Calculated properties

Y at the Σ3 (111)[1-10] symmetric tilt grain boundary in fcc Cu, most stable site, one solute atom per 0.66 nm² by DFT (r2SCAN) → nearest Cu neighbor distance of the Y solute 2.66 Å, Bader charge of the yttrium solute 1.52 e, Voronoi atomic volume of segregated Y 13.6 Å^3